First-principles data

Calculations on BaB2O4(11-20) (R3c) grown on SrS(100) (Fm-3m) with r2SCAN+rVV10 yield a work of separation per unit area of 0.601 J/m², a minimum atom–atom distance between film and substrate of 2.36 angstrom and an interface dipole barrier of -0.741 eV. Calculations on Al(100) (Fm-3m) grown on Nd2O2Se(01-11) (P-3m1) with r2SCAN+rVV10 (remark: this method failed a lab check: work of separation) yield a work of separation per unit area of 0.911 J/m². Calculations on Sb2AsS2(20-1) (C2/m) grown on BaTiO3(11-20) (R3m) with r2SCAN+rVV10 yield a work of separation per unit area of 0.530 J/m², a minimum atom–atom distance between film and substrate of 2.52 angstrom and an interface dipole barrier of 0.679 eV. With r2SCAN+rVV10, we obtain for Co(0001) (P6_3/mmc) grown on TlInS2(0001) (P6_3/mmc) (remark: this method failed a lab check: work of separation) a work of separation per unit area of 0.766 J/m². Calculations on NdPdBi(110) (F-43m) grown on ZnS(110) (F-43m) with r2SCAN+rVV10 yield a work of separation per unit area of 0.788 J/m², a minimum atom–atom distance between film and substrate of 2.58 angstrom and an interface dipole barrier of -1.01 eV. With r2SCAN+rVV10, we obtain for ZrMo2(100) (Fd-3m) grown on PtAl(100) (P2_13) a work of separation per unit area of 3.50 J/m², a minimum atom–atom distance between film and substrate of 2.61 angstrom and a contact potential difference Φ(film) − Φ(substrate) of -1.10 eV. With r2SCAN+rVV10, we obtain for Na2HgO2(001) (I4/mmm) grown on Y2MoO6(110) (C2/c) a work of separation per unit area of 0.210 J/m², a minimum atom–atom distance between film and substrate of 2.46 angstrom and an interface dipole barrier of -2.18 eV. Calculations on Au(110) (Fm-3m) grown on KSmS2(10-14) (R-3m) with r2SCAN+rVV10 (remark: this method failed a lab check: work of separation) yield a work of separation per unit area of 1.23 J/m². With r2SCAN+rVV10, we obtain for GeS(100) (Pnma) grown on GeO2(100) (P4_2/mnm) a work of separation per unit area of 0.321 J/m², a minimum atom–atom distance between film and substrate of 2.94 angstrom and an interface dipole barrier of -0.743 eV. Calculations on SrGa2Te4(010) (Cccm) grown on La2O2Se(0001) (P-3m1) with r2SCAN+rVV10 yield a work of separation per unit area of 0.470 J/m², a minimum atom–atom distance between film and substrate of 2.32 angstrom and an interface dipole barrier of 0.0608 eV. Calculations on P4/nmm PrOCl(001) on Fd-3m ZnRh2O4(100) with r2SCAN+rVV10 yield a work of separation per unit area of 1.66 J/m², a minimum atom–atom distance between film and substrate of 2.35 angstrom and an interface dipole barrier of 0.230 eV. With r2SCAN+rVV10, we obtain for Pm-3m NdCd(100) on Fm-3m Ni(100) a work of separation per unit area of 3.45 J/m², a minimum atom–atom distance between film and substrate of 2.59 angstrom and a contact potential difference Φ(film) − Φ(substrate) of -2.20 eV. With r2SCAN+rVV10, we obtain for BaSe(100) (Fm-3m) grown on AlGaN2(100) (Pmc2_1) [wurtzite (11-20)], lattice match 2 a work of separation per unit area of 0.642 J/m², a minimum atom–atom distance between film and substrate of 2.60 angstrom and an interface dipole barrier of -1.43 eV. Calculations on Pm-3n Mo3Si(100) on R-3m MgCN2(01-12) with r2SCAN+rVV10 (remark: this method failed a lab check: work of separation) yield a work of separation per unit area of 1.17 J/m². With r2SCAN+rVV10, we obtain for Os(10-11) (P6_3/mmc) grown on Ir2Si(010) (Pnma) a work of separation per unit area of 5.64 J/m², a minimum atom–atom distance between film and substrate of 2.45 angstrom and a contact potential difference Φ(film) − Φ(substrate) of 0.183 eV. Calculations on BeO(10-10) (P6_3mc) grown on CaTe(100) (Fm-3m), lattice match 2 with r2SCAN+rVV10 yield a work of separation per unit area of 1.01 J/m², a minimum atom–atom distance between film and substrate of 2.41 angstrom and an interface dipole barrier of -0.281 eV. Calculations on Au(111) (Fm-3m) grown on AgGaTe2(101) (I-42d) with r2SCAN+rVV10 (remark: this method failed a lab check: work of separation) yield a work of separation per unit area of 0.988 J/m². With r2SCAN+rVV10, we obtain for GaP(110) (F-43m) grown on NaF(100) (Fm-3m), lattice match 2 a work of separation per unit area of 0.261 J/m², a minimum atom–atom distance between film and substrate of 1.94 angstrom and an interface dipole barrier of 0.933 eV. With r2SCAN+rVV10, we obtain for Immm Ti3B4(001) on R-3m PdCoO2(01-12) a work of separation per unit area of 3.29 J/m², a minimum atom–atom distance between film and substrate of 1.89 angstrom and a contact potential difference Φ(film) − Φ(substrate) of -1.26 eV. Calculations on P6/mmm YB2(11-20) on P-3m1 ThCu2P2(10-11) with r2SCAN+rVV10 (remark: this method failed a lab check: work of separation) yield a work of separation per unit area of 1.71 J/m². With r2SCAN+rVV10, we obtain for Pt(100) (Fm-3m) grown on InP(100) (F-43m), lattice match 3 (remark: this method failed a lab check: work of separation) a work of separation per unit area of 3.70 J/m². With r2SCAN+rVV10, we obtain for Pt(111) (Fm-3m) grown on NaTlO2(10-14) (R-3m) (remark: this method failed a lab check: work of separation) a work of separation per unit area of 1.34 J/m². Calculations on P6/mmm ThNi2(10-11) on Im-3m W(110), fit 2 with r2SCAN+rVV10 yield a work of separation per unit area of 4.38 J/m², a minimum atom–atom distance between film and substrate of 2.47 angstrom and a contact potential difference Φ(film) − Φ(substrate) of -1.60 eV. With r2SCAN+rVV10, we obtain for Al(100) (Fm-3m) grown on Si2N2O(110) (Cmc2_1), lattice match 4 (remark: this method failed a lab check: work of separation) a work of separation per unit area of 1.55 J/m². Calculations on PdHg(110) (P4/mmm) grown on Cu(111) (Fm-3m) with r2SCAN+rVV10 yield a work of separation per unit area of 2.66 J/m², a minimum atom–atom distance between film and substrate of 2.56 angstrom and a contact potential difference Φ(film) − Φ(substrate) of -0.487 eV. With r2SCAN+rVV10, we obtain for Na(100) (Im-3m) grown on Cr2AlC(10-10) (P6_3/mmc) a work of separation per unit area of 1.04 J/m², a minimum atom–atom distance between film and substrate of 2.47 angstrom and a contact potential difference Φ(film) − Φ(substrate) of -1.78 eV. Calculations on Cu2O(110) (Pn-3m) grown on BaSnO3(110) (Pm-3m) with r2SCAN+rVV10 yield a work of separation per unit area of 1.64 J/m², a minimum atom–atom distance between film and substrate of 1.83 angstrom and an interface dipole barrier of -0.488 eV. Calculations on P(010) (Cmce) grown on CaO2(001) (I4/mmm), lattice match 2 with r2SCAN+rVV10 yield a work of separation per unit area of 0.864 J/m², a minimum atom–atom distance between film and substrate of 1.50 angstrom and an interface dipole barrier of -0.361 eV. With r2SCAN+rVV10, we obtain for P-3m1 MgCl2(0001) on Pnma Bi2S3(100) a work of separation per unit area of 0.153 J/m², a minimum atom–atom distance between film and substrate of 3.27 angstrom and an interface dipole barrier of -0.0429 eV. Calculations on RuSb2(101) (Pnnm) grown on SnO2(100) (P4_2/mnm), lattice match 2 with r2SCAN+rVV10 yield a work of separation per unit area of 1.25 J/m², a minimum atom–atom distance between film and substrate of 2.02 angstrom and an interface dipole barrier of -0.966 eV. With r2SCAN+rVV10, we obtain for Mo2C(010) (Pbcn) grown on BaSiO3(001) (P2_12_12_1) (remark: this method failed a lab check: work of separation) a work of separation per unit area of 1.07 J/m². Calculations on Cmmm Nb5B6(010) on Cmcm NbB(111), fit 3 with r2SCAN+rVV10 yield a work of separation per unit area of 4.29 J/m², a minimum atom–atom distance between film and substrate of 2.23 angstrom and a contact potential difference Φ(film) − Φ(substrate) of -0.100 eV.